Computed values

Within SOGGA, a (112̄0) slab of Ru₃Rh₃Co (R3m) (4.0 Å thick layer) is found to have a net magnetization of 0.32 μB/atom.
A (001) slab of Pd₂Ni (I4/mmm) (21.8 Å thick layer) was studied in r2SCAN, where its net magnetization equals 0.55 μB/atom.
Within r2SCAN, Co6Pd (I4/mmm) is found to have a net magnetization of 1.65 μB/atom.
A (100) slab of Co₃Pt₄Ni (I4/mmm) (5.7 Å thick layer) was studied in HSE06, where its net magnetization equals 1.21 μB/atom.
Within LDA+U, Ag₂MnCr₂S₆ (C2/m) is found to have a net magnetization of 0.82 μB/atom.
Within HSE12, the (110) surface of MnPd3Al4 (P4/mmm) (10.5 Å film) is found to have a net magnetization of 0.46 μB/atom.
Within HSE06, Cr₄AgZnTe₂Se₆ (R3m) is found to have a net magnetization of 0.81 μB/atom.
Within HSE06, CuPdCo₈Ni (Cm) (remark: doubtful: it relaxed to a cell whose proportions differ from the given one's by over 8%) is found to have a net magnetization of 1.57 μB/atom.
Within mBEEF, LaCr2Ge2C (P4/mmm) (remark: doubtful) is found to have a net magnetization of 0.51 μB/atom.
Ti₃VPd₈ (C2/m) was studied in optPBE-vdW, where its net magnetization equals 0.12 μB/atom.
Within PBEsol, a (112̄0) slab of IrCo₂Ni (P6̄m2) (6.5 Å thick layer) is found to have a net magnetization of 1.17 μB/atom.
TiCr₂S₆ (C2/m) was studied in rVV10, where its net magnetization equals 0.48 μB/atom.
CrMn₃Te₈ (R3̄m) was studied in SOGGA, where its net magnetization equals 0.97 μB/atom.
A (100) slab of PuOBr (P4/nmm) (8.1 Å thick layer) was studied in HSE06, where its net magnetization equals 1.67 μB/atom.
Within r2SCAN, a (110) slab of TaFe (Pm3̄m) (8.6 Å thick layer) is found to have a net magnetization of 0.36 μB/atom.
Within PBEsol, a (110) slab of Heusler ZrCo₂Al (8.5 Å thick layer) is found to have a net magnetization of 0.00 μB/atom.
Within BEEF-vdW, Hf₂VS₄Te₂ (C2/m) is found to have a net magnetization of 0.17 μB/atom.
A (0001) slab of Tb₂O₃ (P3̄m1) (5.8 Å thick layer) was studied in r2SCAN, where its net magnetization equals 2.40 μB/atom.
Within r2SCAN, a (001) slab of Fe₅Ni₆Ge (Immm) (10.5 Å thick layer) is found to have a net magnetization of 1.53 μB/atom.
Within vdW-DF-cx, a (110) slab of Co₂NiCu₂ (I4mm) (6.9 Å thick layer) is found to have a net magnetization of 0.80 μB/atom.
Within LDA, a (112̄0)-oriented slab of Fe₆Co (approximately 10 Å thick, {321} in cubic notation) is found to have a net magnetization of 2.34 μB/atom.
A (100) film of LaSnO (about 10 Å thick (on the ordered crystal's own axes), with Gd for the outermost La) was studied in PBEsol, where its net magnetization equals 0.93 μB/atom.
BaCaCo₂O₅ (P4/mmm) was studied in N12, where its net magnetization equals 0.28 μB/atom.
The (110) surface of VRhSb (F-43m) (8.5 Å film) was studied in r2SCAN, where its net magnetization equals 0.35 μB/atom.